Simulation summary

According to PET-OMAD-S (machine-learned potential), a (112̄0) slab of trigonal yttrium gallium nitride (YGaN₂) (P3m1) (7.0 Å thick film) has a specific surface energy of 0.85 J/m2. At the HSE06 hybrid DFT level, a (110) slab of orthorhombic Ir-In compound IrIn₃ (Pnma) (8.3 Å thick film) (remark: doubtful: it includes the strain energy of another functional's geometry) shows a specific surface energy of 0.91 J/m2. According to HSE06 hybrid DFT, a (001) slab of pyroxene CaZnGe₂O₆ (7.9 Å thick film) has a specific surface energy of 0.79 J/m2. According to HSE06 hybrid DFT, a (110) slab of tetragonal Hf-Mn compound Hf₄Mn (I4/m) (10.9 Å thick film) (remark: doubtful: it includes the strain energy of another functional's geometry) has a specific surface energy of 1.79 J/m2. According to GGA-PBEsol, a (101) slab of tetragonal praseodymium silver antimonide (PrAgSb₂) (P4/nmm) (8.0 Å thick film) has a specific surface energy of 0.94 J/m2. According to HSE03, the (101) surface of TaAl (I41/amd) (10.7 Å film) (remark: doubtful: it includes the strain energy of another functional's geometry) has a specific surface energy of 2.18 J/m2. According to HSE06 hybrid DFT, a (001) slab of tetragonal rubidium lithium bromide (RbLiBr₂) (P4/nmm) (9.6 Å thick film) has a specific surface energy of 0.09 J/m2. According to PET-MAD-S 1.6 (machine-learned potential), the (10-10) surface of Sr2Ag6Sn (P-3m1) (10.3 Å film) has a specific surface energy of 0.72 J/m2.